AlScYAg [F-43m], lattice parameters set to MgYScAl values
functional: WC
density of states N(E) averaged over approximately E_F ± 0.2 eV: 0.856 states/eV per atom
mean Fermi speed: 2.639 10⁵ m/s

Tl3Pd2 [P-3m1], under biaxial strain of -1.6% in the (10-10) plane
functional: DFT (PBEsol)
density of states N(E) averaged over approximately E_F ± 0.2 eV: 0.278 states/eV per atom
strain-induced change in total energy: 4.304 meV/atom
average of the two in-plane principal stresses (tension taken as positive): -2.006 GPa

Sn2Ti3Zr3Si [P-62m]
functional: HISS
density of states N(E) averaged over approximately E_F ± 0.2 eV: 0.247 states/eV per atom

CdAu2Zr3 [P4/mmm]
functional: r2SCAN+rVV10+SOC
density of states N(E) averaged over approximately E_F ± 0.2 eV: 0.961 states/eV per atom

scandium monotelluride [P4/nmm]
functional: r2SCAN+SOC
density of states N(E) averaged over approximately E_F ± 0.2 eV: 0.609 states/eV per atom
mean Fermi speed: 3.865 10⁵ m/s

V2Ta [Cmcm]
functional: r2SCAN+SOC
density of states N(E) averaged over approximately E_F ± 0.2 eV: 1.523 states/eV per atom

CuPtS2 [Pmna]
functional: r2SCAN+SOC
density of states N(E) averaged over approximately E_F ± 0.2 eV: 0.311 states/eV per atom

Ga2V2Y [I4/mmm], under an applied pressure of 20 GPa
functional: DFT (LDA)
density of states N(E) averaged over approximately E_F ± 0.2 eV: 0.895 states/eV per atom

AlTi6Sb2 [P-62m], lattice parameters set to Ti6SnSb2 values
functional: DFT (r2SCAN)
density of states N(E) averaged over approximately E_F ± 0.2 eV: 0.461 states/eV per atom

Nb4Ta2C3 [P-3m1]
functional: BLYP
density of states N(E) averaged over approximately E_F ± 0.2 eV: 0.336 states/eV per atom

InNi5Te [P4/mmm]
functional: vdW-DF-C09
density of states N(E) averaged over approximately E_F ± 0.2 eV: 0.604 states/eV per atom

MoW2TaP4 [P3m1]
functional: LDA (VWN)
density of states N(E) averaged over approximately E_F ± 0.2 eV: 0.442 states/eV per atom

VHf3C4 [I4/mmm]
functional: WC
density of states N(E) averaged over approximately E_F ± 0.2 eV: 0.363 states/eV per atom

Ag2Rh5 [I4/mmm], +3% uniaxial strain along [001]
functional: DFT (r2SCAN)
density of states N(E) averaged over approximately E_F ± 0.2 eV: 1.119 states/eV per atom
strain-induced change in total energy: 7.060 meV/atom
uniaxial stress σ (positive in tension): 5.087 GPa

Ir2PdSi2 [P-3m1]
functional: hybrid DFT (HSE06)
density of states N(E) averaged over approximately E_F ± 0.2 eV: 0.389 states/eV per atom
G_Hill: 40.91 GPa
VRH-averaged elastic modulus E: 115.4 GPa
C11: 335.9 GPa
C12: 213.1 GPa
C13: 181.6 GPa

LaAlGe [I41md]
functional: DFT (r2SCAN)
density of states N(E) averaged over approximately E_F ± 0.2 eV: 0.152 states/eV per atom

RhRuP [F-43m]
functional: HSE12
density of states N(E) averaged over approximately E_F ± 0.2 eV: 0.570 states/eV per atom
mean Fermi speed: 7.443 10⁵ m/s

Si7C [P-4m2], under an applied pressure of 5 GPa
functional: DFT (r2SCAN)
density of states N(E) averaged over approximately E_F ± 0.2 eV: 0.031 states/eV per atom

NiMn2Si [P4/mmm]
functional: PBEsol+SOC
density of states N(E) averaged over approximately E_F ± 0.2 eV: 0.921 states/eV per atom
highest spin moment of any atom: 1.862 Bohr magnetons
highest atom-resolved orbital moment m_L in absolute value: 0.011 Bohr magnetons

TaMoRu3Ag3 [P-6m2], on the lattice of TaMoRu3Pt3
functional: DFT (PBEsol)
density of states N(E) averaged over approximately E_F ± 0.2 eV: 0.790 states/eV per atom

RhRuReGe [F-43m]
functional: PBEsol+SOC
density of states N(E) averaged over approximately E_F ± 0.2 eV: 1.669 states/eV per atom

AuPtTi2 [P4/mmm]
functional: HISS
density of states N(E) averaged over approximately E_F ± 0.2 eV: 0.759 states/eV per atom
mean Fermi speed: 5.139 10⁵ m/s

Y2AgSn [P4/mmm]
functional: DFT (r2SCAN)
density of states N(E) averaged over approximately E_F ± 0.2 eV: 0.883 states/eV per atom
mean Fermi speed: 2.966 10⁵ m/s
direction-averaged Drude plasma frequency: 3.469 eV
intraband plasma frequency ω_p (E ∥ ab): 3.594 eV
c-axis unscreened plasma energy: 3.205 eV
⟨ρλ⟩ (orientational average): 14.30 10⁻¹⁶ Ω m²

B8 beryllium telluride
functional: DFT (PBEsol)
density of states N(E) averaged over approximately E_F ± 0.2 eV: 0.161 states/eV per atom
mean Fermi speed: 5.864 10⁵ m/s
total energy per atom referenced to the zinc-blende (B3) structure: 422.2 meV/atom

CaRh2InSi [I4mm], at 5 GPa
functional: DFT (LDA)
density of states N(E) averaged over approximately E_F ± 0.2 eV: 0.420 states/eV per atom

AlAu2 [C2/m]
functional: HISS
remark: doubtful: it relaxed to a cell whose proportions differ from the given one's by over 8%
density of states N(E) averaged over approximately E_F ± 0.2 eV: 0.194 states/eV per atom

AlCuNiIr [F-43m]
functional: r2SCAN+rVV10
density of states N(E) averaged over approximately E_F ± 0.2 eV: 0.429 states/eV per atom
mean Fermi speed: 4.734 10⁵ m/s

W3Ti2 [R-3m], under biaxial strain of +2% in the (0001) plane
functional: r2SCAN+rVV10
density of states N(E) averaged over approximately E_F ± 0.2 eV: 1.117 states/eV per atom

AlAuTa2 [P4/mmm]
functional: DFT (r2SCAN)
density of states N(E) averaged over approximately E_F ± 0.2 eV: 0.505 states/eV per atom
mean Fermi speed: 4.239 10⁵ m/s
direction-averaged Drude plasma frequency: 4.657 eV
intraband plasma frequency ω_p (E ∥ ab): 5.483 eV
c-axis unscreened plasma energy: 2.218 eV
⟨ρλ⟩ (orientational average): 12.80 10⁻¹⁶ Ω m²

NiCu2O2 [P-3m1]
functional: hybrid DFT (HSE06)
density of states N(E) averaged over approximately E_F ± 0.2 eV: 0.269 states/eV per atom
spin polarization ratio near the Fermi energy: 79.94 %
highest spin moment of any atom: 1.660 Bohr magnetons

SnAlMg6 [P4/mmm]
functional: DFT (LDA)
density of states N(E) averaged over approximately E_F ± 0.2 eV: 0.418 states/eV per atom

AuHf4GeC2 [P-6m2]
functional: optB86b-vdW
remark: doubtful: the average over energy may be far from the value at the Fermi level itself, and can even change the other way
density of states N(E) averaged over approximately E_F ± 0.2 eV: 0.458 states/eV per atom